DFT results

Calculations on Mg6GaGe2 in P-62m, #189 with r2SCAN+rVV10, from the Fermi surface yield a ⟨ħω_p⟩ of 4.30 eV. With Boltzmann equation in r2SCAN+rVV10, we obtain for ordered Mg0.25Cd0.75Se in P-43m, #215 (temperature: 300) an average κ_lat (r2SCAN+vdW, 300 K) of 4.8 W/mK, a κ_lat along the lowest-conductivity axis (T = 300 K, BTE, r²SCAN) of 4.76 W/mK, a ratio of maximum to minimum directional lattice thermal conductivity at 300 K from the Boltzmann transport equation with the r2SCAN functional of 1.00, a mean ratio of phonon line width to phonon frequency at 300 K (DFT-BTE, r2SCAN) of 1.90 % and a fraction of the phonon thermal conductivity carried by interband tunneling at 300 K (r2SCAN BTE) of 3.00 %. With r2SCAN meta-GGA, we obtain for La3SbSe2 in C2/m, #12 a lowest principal plasma energy of 3.38 eV, a middle principal plasma frequency normalised by the highest of 0.93, a solar absorptance αs (flat surface) of 58 %, a daylight transmittance at a film thickness of 10 nm of 57 %, a Q_LSP (−ε′/ε″) at 633 nm of 0.00 and a R(633 nm) of 21 %. Calculations on the (112) surface of Cu3AsTe4 in I-42m with r2SCAN meta-GGA yield a surface formation energy of 0.31 J/m². With HSE06 hybrid DFT, we obtain for Mg2HgZn2Se5 in I-4m2 a computed minimum vertical gap between the valence and conduction bands of 2.04 eV. Calculations on tantalum tetraiodide (TaI4) in C2/m, #12 with AMSET without the carriers' screening of phonons (r2SCAN's bands fitted to HSE06's, with spin-orbit coupling) yield a POP share of the total hole scattering rate at 900 K (pure crystal) of 90 %, an AMSET peak σS² along the most favorable axis divided by σS² along the least favorable axis at equal p-type doping and 900 K of 6.6, a peak thermoelectric power factor (PF) for holes along the most favorable axis calculated with AMSET at 900 K of 15.3 μW/(cm K²), an AMSET-predicted p-type electrical conductivity at a carrier density of 10¹⁹ cm⁻³ and T = 900 K of 11 S/cm and a hole mobility at p = 10¹⁹ cm⁻³ and 900 K (AMSET) of 7 cm²/Vs. With r2SCAN meta-GGA, we obtain for NaLi2ErI6 in C2, #5 an electronic dielectric constant of 3.74. With Boltzmann equation in r2SCAN+rVV10, we obtain for Ag2BeSnSe4 in I-4, #82 (temperature: 300, grain: 20) an average κL at 300 K (BTE, r2SCAN) of 0.67 W/mK, a κ_lat along the lowest-conductivity axis (T = 300 K, BTE, r²SCAN) of 0.58 W/mK, a ratio of maximum to minimum directional lattice thermal conductivity at 300 K from the Boltzmann transport equation with the r2SCAN functional of 1.25, a mean ratio of phonon line width to phonon frequency at 300 K (DFT-BTE, r2SCAN) of 4.80 %, a fraction of the phonon thermal conductivity carried by interband tunneling at 300 K (r2SCAN BTE) of 17.00 % and an average κ_lat (r2SCAN+vdW, 300 K, grain size 20 nm) of 0.464 W/mK. With r2SCAN with independent particles and HSE06's gap, at long wavelengths, we obtain for Cs4KLiGa2F12 in R-3m an IPA birefringence Δn(0) in the static limit of 0.001 and a long-wavelength refractive index (IPA) of 1.48. With r2SCAN+rVV10, we obtain for stannite Cu2CdSnTe4 an incompressibility of 52 GPa. Calculations on a (1 1 5)-oriented ScTiGe4 surface in Amm2, #38 with r2SCAN meta-GGA yield a surface formation energy of 1.24 J/m². Calculations on CoPdP in P4/nmm, #129 with r2SCAN meta-GGA yield a phonon-limited resistivity along the most conductive direction at 300 K of 21.83 micro-ohm cm.